Calculated properties

transition-state theory on r2SCAN+rVV10 predicts that dimethylbis(methylcyclopentadienyl)hafnium adsorbed on a full inhibitor layer of (dimethylamino)trimethylsilane (bound by SiMe3(NMe2) + H* → SiC3H9* + C2H7N; 2.5 per nm²), less one molecule per cell, on amorphous HfO2 with 6.7 OH per 100 Å² of surface (lateral cell area 1.19 nm², under 10 Pa of gas) (remark: not checked against measurements; one patch of a glass that a learned potential made; with estimated vibrations) has a log10 of the equilibrium site occupancy (fraction of sites) by the intact molecule at 250 °C, neglecting reactions of -5.2. transition-state theory on optB88-vdW//r2SCAN+rVV10 predicts that MoO2Br2 adsorbed on a full inhibitor layer of acetylacetone (enol) (bound by Hacac + OH* → C5H7O2* + H2O; 3.6 per nm²), less one molecule per cell, on amorphous Al2O3 with 7.2 OH per nm² (1.11 nm² cell, gas at 10 Pa) (remark: not checked against measurements; one patch of a glass that a learned potential made; the slab has a lower form; with estimated vibrations) has a log10 of the equilibrium site occupancy (fraction of sites) by the intact molecule at 400 °C, neglecting reactions of -6.1. transition-state theory on rev-vdW-DF2//r2SCAN+rVV10 predicts that tricarbonyl(2,3-dimethylbutadiene)ruthenium adsorbed on a full inhibitor layer of acetic acid (bound by AcOH + OH* → C2H3O2* + H2O; 3.4 per nm²), less one molecule per cell, on amorphous SiO2 with 4.1 OH per 100 Å² of surface (lateral cell area 1.45 nm², under 10 Pa of gas) (remark: not checked against measurements; one patch of a glass that a learned potential made; the slab has a lower form; with estimated vibrations) has a log10 of the equilibrium site occupancy (fraction of sites) by the intact molecule at 250 °C, neglecting reactions of -9.1. transition-state theory on r2SCAN+rVV10 predicts that Mo(CO)6 adsorbed on a full inhibitor layer of trimethylamine (bound by NMe3 → C3H8N* + ½ H2; 3.3 per nm²), less one molecule per cell, on bare molybdenum(110) (lateral cell area 1.54 nm², under 10 Pa of gas) (remark: not checked against measurements; with estimated vibrations) has a log10 of the equilibrium site occupancy (fraction of sites) by the intact molecule at 250 °C, neglecting reactions of -8.9. transition-state theory on ωB97M-V//r2SCAN+rVV10 gives tetrakis(dimethylamido)hafnium adsorbed on a full inhibitor layer of aniline (bound by aniline + OH* → C6H6N* + H2O; 3.9 per nm²), less one molecule per cell, on amorphous Ta2O5 with 4.7 OH per 100 Å² of surface (lateral cell area 1.27 nm², under 10 Pa of gas) (remark: not checked against measurements; one patch of a glass that a learned potential made; the slab has a lower form; with estimated vibrations) a log10 of the equilibrium site occupancy (fraction of sites) by the intact molecule at 250 °C, neglecting reactions of -7.6. transition-state theory on r2SCAN+rVV10 gives tricarbonyl(trimethylenemethane)ruthenium adsorbed on a full inhibitor layer of trimethoxy(propyl)silane (bound by Si(nPr)(OMe)3 + H* → SiC5H13O2* + CH4O; 2.3 per nm²), less one molecule per cell, on hydroxylated monoclinic ZrO2(-111), with 4.5 bridging OH per nm² (1.33 nm² cell, gas at 10 Pa) (remark: not checked against measurements; with estimated vibrations) a log10 of the equilibrium site occupancy (fraction of sites) by the intact molecule at 250 °C, neglecting reactions of -2.4. transition-state theory on r2SCAN+rVV10 predicts that bis(tert-butylimido)bis(dimethylamido)molybdenum adsorbed on a full inhibitor layer of pyridine (bound by pyridine → C5H4N* + ½ H2; 4.5 per nm²) on bare TiN(100) (1.78 nm² cell, gas at 10 Pa) (remark: not checked against measurements; with estimated vibrations) has a log10 of the equilibrium site occupancy (fraction of sites) by the intact molecule at 250 °C, neglecting reactions of -9.9. transition-state theory on rev-vdW-DF2//r2SCAN+rVV10 gives tetrakis(dimethylamido)hafnium adsorbed on a full inhibitor layer of hexafluoroacetylacetone (enol) (bound by Hhfac → C5HO2F6* + ½ H2; 2.5 per nm²), less one molecule per cell, on bare ruthenium(0001) (lateral cell area 1.57 nm², under 10 Pa of gas) (remark: not checked against measurements; with estimated vibrations) a log10 of the equilibrium site occupancy (fraction of sites) by the intact molecule at 250 °C, neglecting reactions of -5.6. transition-state theory on optB88-vdW//r2SCAN+rVV10 gives butyl(dimethylamino)dimethylsilane adsorbed on a-Si3N4 with 4.3 NH2/nm² and 4.3 NH/nm² (lateral cell area 2.33 nm², under 10 Pa of gas) (remark: not checked against measurements; one patch of a glass that a learned potential made; the slab has a lower form) a log10 of the equilibrium site occupancy (fraction of sites) by the intact molecule at 250 °C, neglecting reactions of -6.0. transition-state theory on rev-vdW-DF2//r2SCAN+rVV10 gives (cyclopentadienyl)tris(dimethylamido)hafnium adsorbed on a full inhibitor layer of acetylacetone (enol) (bound by Hacac → C5H7O2* + ½ H2; 2.7 per nm²), less one molecule per cell, on bare copper(111) (lateral cell area 1.48 nm², under 10 Pa of gas) (remark: not checked against measurements; with estimated vibrations) a log10 of the equilibrium site occupancy (fraction of sites) by the intact molecule at 250 °C, neglecting reactions of -7.1. transition-state theory on optB88-vdW//r2SCAN+rVV10 predicts that H2 adsorbed on a-TiO2 surface terminated by OH (4.1 nm⁻²), with Ru(PhEt)(Et-chd) anchored through Ru to the O of a surface O-H group whose H has moved to the Et-chd ligand (lateral cell area 1.46 nm², under 10 Pa of gas) (remark: not checked against measurements; one patch of a glass that a learned potential made; the precursor's own reaction is doubtful) has a log10 of the equilibrium site occupancy (fraction of sites) by the intact molecule at 250 °C, neglecting reactions of -7.0. transition-state theory on ωB97M-V//r2SCAN+rVV10 gives dicarbonyl(cyclopentadienyl)(ethyl)ruthenium adsorbed on Si(100) (2×1) reconstructed surface with every dimer atom capped by one H (lateral cell area 1.18 nm², under 10 Pa of gas) (remark: not checked against measurements) a log10 of the equilibrium site occupancy (fraction of sites) by the intact molecule at 250 °C, neglecting reactions of -8.4. transition-state theory on HSE06-D3(BJ)//r2SCAN+rVV10 predicts that H2O adsorbed on a full inhibitor layer of aniline (bound by aniline + OH* → C6H6N* + H2O; 3.6 per nm²) on native cobalt oxide, modelled as wurtzite CoO(0001) with 5.7 bridging OH/nm² (lateral cell area 1.40 nm², under 10 Pa of gas) (remark: r2SCAN+rVV10 missed its lab check on layers' densities and losses; includes a rearrangement of the surface) has a log10 of the equilibrium site occupancy (fraction of sites) by the intact molecule at 250 °C, neglecting reactions of -4.4.